Simulation summary

Compound & Space group & Case & Functional & Remark & Result \\
\hline
Ba3Mg2Al7 & C2/m & neutral Mg vacancy, 36-atom cell & HSE06 & - & electronic DOS in a window of about ±0.4 eV centered on the Fermi energy 0.396 states/eV per atom \\
ordered BiSe0.5S1.5 & Cm, monoclinic & - & HSE06+D3 & - & cell volume per atom 25.0 Å³/atom \\
beta-AuTi3 & Pm-3n, cubic & - & OFR2 & - & electronic DOS in a window of about ±0.4 eV centered on the Fermi energy 1.071 states/eV per atom \\
(11-20)-oriented SnNi2Sb surface & P-6m2, hexagonal & 3.9 Å thick film & PBEsol & - & surface energy σ 1.14 J/m² \\
Co2MoTi3Si2Ge & Pm, monoclinic & - & PBEsol & - & ΔEf -0.76 eV per atom \\
delafossite ScAgO2 & R-3m & (11-20) surface, 8.0 Å film & LDA & - & calculated minimum direct band gap 2.365 eV \\
L12 Al3Ti & - & substitutional In on the Al site, sublattice concentration 1/24 & TM & doubtful: it includes the strain energy of another functional's geometry & energy of substitution 0.71 eV \\
Mn3CrTa2 & R-3m, rhombohedral & substitutional vanadium on the Ta site, sublattice concentration 1/8 & optPBE-vdW & - & electronic DOS in a window of about ±0.4 eV centered on the Fermi energy 1.252 states/eV per atom; spin polarisation in the vicinity of the Fermi level 10.51 %; net spin magnetisation per cell 12.1 Bohr magnetons; maximum local spin moment 1.178 Bohr magnetons \\
(100)-oriented AgPd2Ti2 surface & P4/mbm, tetragonal & 14.8 Å thick film & r2SCAN & - & work function 3.93 eV \\
(110)-oriented CuNiScMg surface & F-43m, cubic & 6.6 Å thick film & HSE06 & - & electronic DOS in a window of about ±0.2 eV centered on the Fermi energy 0.613 states/eV per atom \\
TlFe2Se2 & I4/mmm, tetragonal & substitutional Zn on the Fe site, sublattice concentration 1/10 & r2SCAN & doubtful: the cells may differ in a second way, such as a distortion that only some of them made, so their differences needn't come from the stated change & energy of substitution -0.99 eV \\
(10-10)-oriented Pb2MgSe3 surface & P-3m1, trigonal & 7.2 Å thick film & SG4 & - & ionization potential (IP) 4.69 eV \\
Mo3B2 & P4/mbm & Co substituting for Mo (12-fold site), 1 in 18 & PET-OMat-S (machine-learned potential) & - & energy of substitution -0.19 eV \\
(100)-oriented CdLiPSe4 surface & I-4, tetragonal & 12.4 Å thick film & r2SCAN & - & surface energy σ 0.25 J/m² \\
Pd3PtCa2Si4 & C222, orthorhombic & substitutional Ge on the Si site (site 3 of 3), sublattice concentration 1/12 & PET-OMAD-S (machine-learned potential) & - & energy of substitution 0.32 eV \\
(10-10)-oriented In2Mg surface & P-62m, hexagonal & 14.5 Å thick film & r2SCAN & doubtful & electronic DOS in a window of about ±0.2 eV centered on the Fermi energy 0.474 states/eV per atom \\